Formula	Symmetry	Functional	Result
CoPtPdNi	No. 47	EAM (force field)	shear modulus (VRH average) 59.47 GPa; polycrystalline Young's modulus (Hill) 163.0 GPa; Poisson's ratio ν$_H$ in the Hill approximation 0.370; longitudinal acoustic velocity (polycrystalline average) 4.621 km/s; transverse wave speed c$_T$ in a polycrystalline solid 2.097 km/s; Θ$_D$ (elastic) 300.4 K
TiSn$_3$S$_5$Se$_3$	No. 156	PET-OMAD-S+D3(BJ) (machine-learned potential)	lowest optical phonon frequency at Γ (imaginary shown as negative) 21.40 cm^-1